Computed values

- hydroxylated α-cristobalite SiO2(101) (4.9 single silanols/nm²), reaction OH* + aniline → NHPh* + H2O, 1.63 nm² slab cell, gas phase at 10 Pa: transition-state theory on optB88-vdW//r2SCAN+rVV10 (remark: r2SCAN+rVV10 missed its lab check on sticking probabilities) Arrhenius activation energy of the reaction from the adsorbed state (250 °C) 1.61 eV, log10 of the rate constant of the reaction from the adsorbed state in s⁻¹ (250 °C) -3.8, log10 of the reverse rate constant in s⁻¹ (250 °C) 4.7, log10 of the reaction probability per collision (250 °C) -13.2